compound & space group & case & theory & remark & result \\
\hline
dissociative electron ionisation of an isolated AsH2(NiPr2) molecule into AsH2⁺, neutral NiPr2 and 2 outgoing electrons & - & - & CCSD(T)//ωB97X-D3(BJ) & not checked against measurements & thermochemical threshold E_th(0 K) 11.53 eV \\
a free-standing (010) film of 6 cation layers cut from polar orthorhombic (Pca21) ZrO2 & - & polar axis c, 2×1 cell, bare, doped with 1 Al for Zr and 1 interstitial H per 54 Å² cell, dopants in the second cation layer & PBEsol on r2SCAN+rVV10 geometries & not checked against measurements & solution energy (corundum and H2O consumed, monoclinic ZrO2 formed) -0.317 eV per Al; change in vacuum-level offset upon doping (face nearer the dopants minus far face) -0.15 eV \\
reaction intermediate of Pt(CH2CHCH2)2 + GeH4 → PtH(CH2CHCH2) + GeH3CH2CHCH2 (ligand exchange, gas phase) & - & S = 0, its only reacting bonds being the original Pt–C and the newly formed Pt–H & PBE0-D3(BJ)//ωB97X-D3(BJ) & not checked against measurements & enthalpy at 298 K with respect to the infinitely separated reactants -16.8 kJ/mol \\
clean rutile TiO2(110) & - & ordered monolayer of the carboxylic acid C12H24O2 (R-COOH → RCOO* + H*, R = undecyl, H* on a surface anion) & r2SCAN+rVV10 on rev-vdW-DF2 geometries & not checked against measurements; sensitive to the slab's thickness; a small difference, which magnifies errors & energy change per molecule added on taking the packing density from 2.61 to 3.49 per nm² (negative if energy is released) -2.2 eV \\
Al3Nb & I4/mmm & V_Nb-O_i associate, Al3Ti-type structure & RPBE + defect scattering theory & not checked against measurements; only the initial slope, as a whole at.% may add far less & average residual resistivity per at.% over crystal directions, dilute limit 102 μΩ cm per at.% \\
α-quartz SiO2 & P3221 & Hf_Si-B_Si associate, charge 0, spin 1/2, about C1 symmetry, nucleus: Si with 4 O at 1.60 to 1.61 Å, 4.26 Å from the atom with the most spin & DD-PBE0 on HSE06 geometries & - & net unpaired spin inside the atomic Voronoi polyhedron 0.000 electrons \\
planar-constrained hexagonal h-AlN with 8.33% of the cations replaced by Ca and 8.33% by Zr & - & in-plane cell vectors of the wurtzite phase's (0001) plane scaled by +3% biaxial strain, one special quasi-random Al40Ca4Zr4N48 cell & r2SCAN+rVV10 & - & V per cation 20.81 Å3; c/a 1.334; average in-plane stress (positive = tensile, negative = compressive) -10.2 GPa \\
rutile SnO2 & - & Rh_Sn center, charge 0, spin 1/2, about D2h symmetry, nucleus: Rh with 6 O at 1.97 to 2.01 Å, part of the defect and with the most spin & r2SCAN on HSE06 geometries & transition-metal guests' couplings missed their lab check; the orbital term is left out, and may be large & Fermi contact hyperfine coupling of ¹⁰³Rh 41.7 MHz; anisotropic ¹⁰³Rh hyperfine constant b (A∥ = a + 2b) 19.8 MHz \\